DFT results

With GAM, we obtain for ordered Hf₀.₂₅Zr₀.₇₅PtPd₂ (space group I4/mmm, #139) a formation energy of -0.8 eV per atom.
Calculations on Ti₄GeC₂P (space group P6̄m2, #187) with LAK (remark: doubtful: it includes the strain energy of another functional's geometry) yield a formation energy of -0.9 eV per atom.
Calculations on InPt₄Fe₃ (space group Pmmm, #47) with r2SCAN meta-GGA yield a formation energy of -0.4 eV per atom.
Calculations on Au₂YbLiP₂ (space group P3̄m1, #164) with HSE06 hybrid DFT yield a formation energy of -0.6 eV per atom.
Calculations on Zn₂Ag₃Nb (space group P4/mmm, #123) with GGA-PBEsol yield a formation energy of 0.0 eV per atom.
Calculations on Ta₂CrSe₄ (space group C2/m, #12) with PET-OMat-S (machine-learned potential) yield a formation energy of -0.6 eV per atom.
Calculations on Cu₂SnBaP₂ (space group P3̄m1, #164) with r2SCAN meta-GGA yield a formation energy of -0.4 eV per atom.
Calculations on ZnAu₂GeS₄ (space group Pmn2₁, #31) with DFT-LDA (remark: doubtful: it includes the strain energy of another functional's geometry) yield a formation energy of -0.3 eV per atom.
With HSE06 hybrid DFT, we obtain for PdCo₄Fe (space group P6/mmm, #191) (remark: doubtful: it includes the strain energy of another functional's geometry) a formation energy of -0.1 eV per atom.
With RPA@r²SCAN, we obtain for CaLi₂Ge (space group Fm3̄m, #225) a formation energy of -0.4 eV per atom.
With rVV10, we obtain for 1T-niobium diselenide a formation energy of -0.8 eV per atom.
Calculations on Pb₂ZnPt₂ (space group P3̄m1, #164) with HSE06 hybrid DFT yield a formation energy of -0.3 eV per atom.
Calculations on CaB2O4 (space group Cccm) with MACE-MPA-0 (machine-learned potential) yield a formation energy of -2.8 eV per atom. In experiments on CaB2O4 (Pbcn), the formation enthalpy is -2022.1 kJ/mol (298 K).
Calculations on Ni₂Ru₆Sc₃Lu (space group R3m, #160) with r2SCAN meta-GGA yield a formation energy of -0.4 eV per atom.
Calculations on Hf₃Sc₂YN₆ (space group C2/m, #12) with r2SCAN meta-GGA yield a formation energy of -2.1 eV per atom.
With GGA-PBEsol, we obtain for NiRuPtSi₃ (space group Pm, #6) a formation energy of -0.6 eV per atom.
Calculations on RuKO₃ (space group R3̄, #148) with OFR2 (remark: doubtful: it includes the strain energy of another functional's geometry) yield a formation energy of -1.3 eV per atom.
Calculations on AlCuPt₂ (space group Pmmm, #47) with r2SCAN meta-GGA yield a formation energy of -0.7 eV per atom.
With r²SCAN+D3(BJ), we obtain for SnVS₃Se (space group P3m1, #156) a formation energy of -0.5 eV per atom.
With GGA-PBEsol, we obtain for CuZn₃S₄ (space group P4̄3m, #215) a formation energy of -0.6 eV per atom.
With r2SCAN meta-GGA, we obtain for CrCdTlBr₆ (space group P312, #149) (remark: doubtful: it includes the strain energy of another functional's geometry) a formation energy of -1.2 eV per atom.
With r2SCAN meta-GGA, we obtain for Sc₅Sb₄Te (space group I4/m, #87) a formation energy of -1.2 eV per atom.
With HSE06 hybrid DFT, we obtain for Ba₄As₂O (space group I4mm, #107) (remark: doubtful: it includes the strain energy of another functional's geometry) a formation energy of -1.7 eV per atom.
Calculations on ordered TaMo₀.₅W₀.₅S₄ (space group Pmm2, #25) with r²SCAN+D3(BJ) yield a formation energy of -1.1 eV per atom.
With MACE-MPA-0 (machine-learned potential), we obtain for CaMgPb2P4 (space group Ama2) a formation energy of -0.1 eV per atom.
With r²SCAN+D3(BJ), we obtain for C₂₄H₁₄N₂O₂Te₂ (space group P2₁/c, #14) a formation energy of 0.0 eV per atom.
Calculations on C₁₀H₁₀Br₂N₂Pd (space group C2/m, #12) with rev-vdW-DF2 (remark: doubtful: it includes the strain energy of another functional's geometry) yield a formation energy of -0.1 eV per atom.
Calculations on C₄HAs₅ (space group P2₁/c, #14) with PET-OMAD-S+D3(BJ) (machine-learned potential) yield a formation energy of 0.5 eV per atom.
With GGA-PBEsol, we obtain for TiLu₃O (space group Pm3̄m, #221) a formation energy of -1.1 eV per atom.
With HSE06 hybrid DFT, we obtain for magnesium hexafluorozirconate (space group P4/mmm, #123) a formation energy of -3.6 eV per atom.
Calculations on Co3CuIn4 (space group P3m1) with r²SCAN+rVV10 yield a formation energy of 0.4 eV per atom.
With MACE-MPA-0+D3(BJ) (machine-learned potential), we obtain for In₂ZnCu₂S₅ (space group Cm, #8) a formation energy of -0.6 eV per atom.